DFT results

compound; system; functional; remark; result
the reaction O3* → O2* + O* on Ru(0001) precovered with 2.0 CH2CHCHCH2 per nm²; 1.02 nm² cell; harmonic transition-state theory on r2SCAN+rVV10//rev-vdW-DF2; "the same calculation in rev-vdW-DF2 missed its lab check on clean surfaces' barriers; an adsorbed state may be short-lived; no saddle, as the path falls straight to the products; may be too fast, as any rise to the separated fragments isn't counted; a reactant or product has no intact minimum; further bonds break past the saddle"; log10 of the backward rate constant in s⁻¹ (300 °C, per site at unit coverages) -13.7
W(C6H6) + O → W + cyclo[CH(O)CHCHCHCHCH], all adsorbed, on W(110); -; harmonic transition-state theory on optB88-vdW//rev-vdW-DF2; "the same calculation in rev-vdW-DF2 missed its lab check on barriers; the barrier may be far too high, as the path may not begin at the reactant's lowest pose; only an estimate, as no saddle converged"; log10 of the backward rate constant in s⁻¹ (300 °C, per site at unit coverages) 8.0
SiH2Cl2(ads) → SiH2Cl(ads) + Cl(ads) on Si-terminated TaSi2(10-12), N(CH3)2-precovered at 3.9 nm⁻²; periodic surface cell of 1.53 square nanometres; harmonic transition-state theory on r2SCAN+rVV10//rev-vdW-DF2; "the same calculation in rev-vdW-DF2 missed its lab check on clean surfaces' barriers; the layer rearranges into a higher form than its reference, and a lower one may exist; further bonds break past the saddle"; "log10 of the backward rate constant in s⁻¹ (300 °C, per site at unit coverages) -0.1; log10 of the reaction probability per collision from the gas (300 °C, if the layer doesn't block it) -9.5"
reaction Al(hfac)(CH3)* → Al(CH3)* + hfac* on Al/Cu-terminated θ-CuAl2(101); hfac: hexafluoroacetylacetonate; harmonic transition-state theory on optB88-vdW//rev-vdW-DF2; "the same calculation in rev-vdW-DF2 missed its lab check on barriers; the surface itself rearranges; the saddle has no imaginary mode on a rigid slab"; log10 of the backward rate constant in s⁻¹ (300 °C, per site at unit coverages) 10.1
transfer of one hydrogen atom from SiH3Cl* to the surface, leaving SiH2Cl*, on CoSi(100) (Co/Si-terminated, 3.4 preadsorbed CO/nm²); periodic surface cell of 1.17 square nanometres; harmonic transition-state theory on optB88-vdW//rev-vdW-DF2; the same calculation in rev-vdW-DF2 missed its lab check on clean surfaces' barriers; "log10 of the backward rate constant in s⁻¹ (300 °C, per site at unit coverages) 10.6; log10 of the reaction probability per collision from the gas (300 °C, if the layer doesn't block it) 0.0"
the reaction SiCl3OH* → SiCl2OH* + Cl* on Si-terminated Mo3Si(110) precovered with 11.8 O per nm²; 1.35 nm² cell; harmonic transition-state theory on RPBE//rev-vdW-DF2; "the surface itself rearranges; the layer rearranges into a lower form than its reference; the layer has a lower arrangement that the search missed"; log10 of the backward rate constant in s⁻¹ (300 °C, per site at unit coverages) 3.1
surface reaction SiHF3_ads → SiF3_ads + H_ads on single-crystal Ir(100); -; harmonic transition-state theory on r2SCAN+rVV10//rev-vdW-DF2; "the same calculation in rev-vdW-DF2 missed its lab check on barriers; it probably has a faster way to split; no saddle was found on the path; a reactant or product has no intact minimum"; log10 of the backward rate constant in s⁻¹ (300 °C, per site at unit coverages) -4.3
the reaction Si3H8* → SiH3SiH2* + SiH3* on Si-terminated PtSi(011) (axes b < a < c) precovered with 15.8 Si per nm²; 1.58 nm² cell; harmonic transition-state theory on RPBE//rev-vdW-DF2; "the surface itself rearranges; the layer rearranges into a lower form than its reference; the search may have missed a lower arrangement of the layer"; log10 of the backward rate constant in s⁻¹ (300 °C, per site at unit coverages) -8.8